r2SCAN predicts that AgSe2 (space group No. 205) has a net magnetic moment μ of 0.0 μB/atom. r2SCAN predicts that K2TiSi3O9 (space group P63/m) has a net magnetic moment μ of 0.0 μB/atom. PBE gives LiZn6Al (space group No. 225) a net magnetic moment μ of 0.0 μB/atom. r2SCAN gives Rh2SiP2 (space group No. 194) a net magnetic moment μ of 0.0 μB/atom. r2SCAN predicts that LuIn2Al (space group No. 123) has a net magnetic moment μ of 0.0 μB/atom. r2SCAN+rVV10 gives Ga (gallium) (space group No. 164) a net magnetic moment μ of 0.0 μB/atom. r2SCAN+rVV10 predicts that BaSb8 (space group No. 123) has a net magnetic moment μ of 0.0 μB/atom. HSE06 predicts that CdGeO3 (cadmium metagermanate) (space group No. 15) has a net magnetic moment μ of 0.0 μB/atom. r2SCAN predicts that Tm2AgIn (space group P4/mmm) (remark: 4f moments left out) has a net magnetic moment μ of 0.0 μB/atom. r2SCAN predicts that Zr6RhPb2 (space group No. 189) has a net magnetic moment μ of 0.0 μB/atom. r2SCAN+rVV10 predicts that SrGa2Br5Cl (space group P212121) has a net magnetic moment μ of 0.0 μB/atom. r2SCAN predicts that LiLaCd2 (space group No. 225) has a net magnetic moment μ of 0.0 μB/atom.